According to r2SCAN, orthorhombic intermetallic LaPtCu₂Ga₂ (space group #65) has a Fermi-level DOS projected onto La 5d orbitals (per eV per La atom) of 1.00, a Fermi-level DOS projected onto La 4f orbitals (per eV per La atom) of 0.086, a Fermi-level DOS projected onto Pt 5d orbitals (per eV per Pt atom) of 0.37, a Fermi-level DOS projected onto Cu 3d orbitals (per eV per Cu atom) of 0.15, a Fermi-level DOS projected onto Ga 4s orbitals (per eV per Ga atom) of 0.056 and a Fermi-level DOS projected onto Ga 4p orbitals (per eV per Ga atom) of 0.43. According to r2SCAN, orthorhombic intermetallic YZr₂Zn₂ (space group #63) has a Fermi-level DOS projected onto Y 4d orbitals (per eV per Y atom) of 0.84, a Fermi-level DOS projected onto Zr 4d orbitals (per eV per Zr atom) of 0.99 and a Fermi-level DOS projected onto Zn 3d orbitals (per eV per Zn atom) of 0.014. At the r2SCAN level, monoclinic intermetallic V₄Mo₅ (space group #12) shows a Fermi-level DOS projected onto V 3d orbitals (per eV per V atom) of 0.66 and a Fermi-level DOS projected onto Mo 4d orbitals (per eV per Mo atom) of 0.31. According to r2SCAN, orthorhombic intermetallic Sc₃CoNi (space group #59) has a Fermi-level DOS projected onto Sc 3d orbitals (per eV per Sc atom) of 0.28, a Fermi-level DOS projected onto Co 3d orbitals (per eV per Co atom) of 0.17 and a Fermi-level DOS projected onto Ni 3d orbitals (per eV per Ni atom) of 0.15.